crystal & symmetry & system & theory & elastic tensor component C$_{44}$ [GPa] & Voigt-Reuss-Hill Poisson ratio ν$_{VRH}$ & polycrystalline longitudinal sound velocity [km s⁻¹] & aggregate shear-wave velocity V$_{S}$ [km s⁻¹] & θ$_{D}$^el [K] \\
\hline
PdNi$_{5}$ & P$\bar{6}$2m, No. 189 & in the MnNi$_{5}$ lattice & PET-OMat-S (machine-learned potential) & 58.94 & 0.355 & 5.844 & 2.770 & 415.9 \\
Hg$_{6}$S$_{3}$Se$_{2}$Te & R3m, No. 160 & - & MACE-MPA-0 (machine-learned potential) & 11.53 & 0.354 & 2.839 & 1.348 & 145.2 \\